First-principles data

At the GW (G₀W₀@PBE) level, Cs3Bi (Fm-3m) shows a computed Eg of 0.94 eV. In experiments on Cs3Bi (Fm-3m), the band gap is 0.55 eV (β).
At the r2SCAN meta-GGA level, InAuPdSn (No. 156) shows an E_f of -0.37 eV/atom.
According to PW91, CsNbF6 (R-3) (remark: doubtful) has an electron effective mass m* of 7.00 m₀.
According to Vashishta (force field), zinc blende indium monophosphide (+0.75% biaxial strain in the (111) plane) has an energy relative to the unstrained structure of 1.154 meV/atom and a half-trace of the in-plane stress tensor (compression negative) of 0.965 GPa.
According to GLLB-SC, zinc blende aluminum monophosphide (No. 216) (-1% uniaxial strain along [001]) has a hole conductivity effective mass (directional harmonic mean) of 0.394 m₀.
At the r2SCAN meta-GGA level, δ-titanium(II) hydride (No. 225) (+2% biaxial strain in the (001) plane) (remark: doubtful) shows an average vF of 2.397 10⁵ m/s.
According to PET-OMAD-S (machine-learned potential), K4H3Cl (No. 221) has a VRH shear modulus G of 10.41 GPa, a Hill-averaged Young's modulus of 26.36 GPa, a highest Gamma-point phonon wavenumber of the calculated cell of 571.7 cm⁻¹, a mixing enthalpy with respect to Fm-3m KCl and Fm-3m KH of 27.38 meV/atom, a Voigt-Reuss-Hill Poisson ratio ν_VRH of 0.265 and a polycrystalline P-wave velocity of 4.566 km s⁻¹.
At the DFT (PBEsol) level, gahnite (zinc aluminate) shows a density of 4.587 g/cm³, an average nearest-neighbour interatomic distance of 1.922 Å, an a of 8.098 Å and a mean Al-site bond distance (CN = 6) of 1.917 Å. Measurements on it find a density of 4.58 g/cm³ (293 K) and a = 8.08 Å (spinel).
According to PET-OMat-S (machine-learned potential), Al4PN3 (No. 160) has an incompressibility of 140 GPa.
At the DFT-LDA level, L12 Ni3Ge (Pm-3m) (remark: doubtful: the average over energy may be far from the value at the Fermi level itself, and can even change the other way) shows a density of states within about 0.2 eV of the Fermi energy of 0.554 states/eV per atom and an average vF of 1.495 10⁵ m/s.
At the r2SCAN meta-GGA level, Nb2C (P-3m1) (at 12 GPa) shows a computed Eg of 0.00 eV. As measured, NbC0.5 (alloy, orthorhombic) at ambient pressure has a band gap of 0 eV (a metal, no gap).
According to B3LYP, RbO3F (No. 160) has a computed Eg of 4.47 eV.